Calculated properties

We ran DFT (r2SCAN) on a neutral gold self-interstitial (Auᵢ) in LaYAuZn in P4mm, No. 99 (pure-element reservoirs, 32-atom supercell) (remark: doubtful: a label or description may not fit the structure that was computed) and found that its defect formation energy is 0.21 eV. When the (100) surface of PbSn₄S₅ in I4, No. 79 (4.6 Å thick) is calculated with HISS, the ionisation energy is 5.08 eV. We ran DFT (r2SCAN) on RuIrO₄ in I4₁md, No. 109 and found that its ρ_calc is 9.418 g/cm3, its mean nearest-neighbour distance is 1.947 Å, its a is 6.338 Å, its c lattice constant is 6.273 Å, its mean interatomic distance between ruthenium and its 6 nearest neighbouring atoms is 1.971 Å and its mean interatomic distance between iridium and its 6 nearest neighbouring atoms is 1.978 Å. We ran DFT (r2SCAN) on iodine incorporated on the tellurium sublattice (I_Te) (next to 1 Cd and 3 Hg) in Cd₃HgS₂Te₂ in R3m, No. 160 (site fraction 1/8) and found that its ΔE_sub is 0.23 eV. We ran SOGGA on neutral antimony on the copper site (Sb_Cu) in Ti₅CuSb₂ in C2/c, No. 15 (32-site supercell) and found that its D(E) averaged from about 0.4 eV below to about 0.4 eV above E_F is 1.068 states/eV per atom. We ran DFT (PBEsol) on SrSbO₂Cl in Cmcm, No. 63 and found that its Debye temperature from elastic wave velocities is 297.4 K. We ran DFT (r2SCAN) on a neutral Al vacancy (next to 9 Al, 1 Ni and 1 Ru) in RuNiAl12 in Amm2 (28-atom cell) (remark: doubtful: a label or description may not fit the structure that was computed) and found that its D(E) averaged from about 0.4 eV below to about 0.4 eV above E_F is 0.340 states/eV per atom. When Si substituting for Sb (5-fold site) in USb2 in P4/nmm (1 in 16) is calculated with DFT (PBEsol), the ΔE_sub is 1.08 eV. We ran DFT (r2SCAN) on Au₆Ag₂Ge in Cmmm, No. 65 and found that its V/N is 17.9 A^3/atom. When selenium incorporated on the oxygen sublattice (Se_O) in Be₂BO₃F in R3̄c, No. 167 (site fraction 1/18) is calculated with r2SCAN+D3(BJ), the theoretical largest gap near E_F is 5.407 eV and the theoretical E_LUMO − E_HOMO is 5.407 eV. We ran DFT (LDA) on Ti substituting for Al in Al4P3As in I-42m (1 in 16) and found that its total magnetization of the cell is 0.998 Bohr magnetons and its maximum site-projected spin moment is 0.740 Bohr magnetons. We ran DFT (r2SCAN) on the (101̄1) surface of Ta₇V₆ in R3̄m, No. 166 (4.3 Å thick) and found that its mean nearest-neighbour distance is 2.517 Å, its slab thickness between the outermost nuclei is 3.154 Å and its minimum distance between any two atoms is 2.303 Å. We ran r2SCAN+rVV10 on Cu substituting for Ge in chalcopyrite ZnGeP2 in I-42d (1 in 8) (remark: doubtful) and found that its ΔE_sub is 1.91 eV. When Al substituting for Si (next to 6 Co, 1 Mo and 6 Si) in MoCo3Si4 in R3 (1 in 16) is calculated with r2SCAN-L (remark: doubtful: it includes the strain energy of another functional's geometry), the ΔE_sub is -0.15 eV. We ran DFT (PBEsol) on MnCu2Ga3 in P4/mmm and found that its D(E) averaged from about 0.4 eV below to about 0.4 eV above E_F is 0.424 states/eV per atom, its spin polarization around the Fermi energy is -5.78 % and its maximum site-projected spin moment is 2.398 Bohr magnetons. We ran hybrid DFT (HSE06) on zinc incorporated on the gallium sublattice (Zn_Ga) in In₂Ga₂AlSb₅ in I4̄m2, No. 119 (site fraction 1/6) (remark: doubtful: it includes the strain energy of another functional's geometry) and found that its ΔE_sub is 0.67 eV.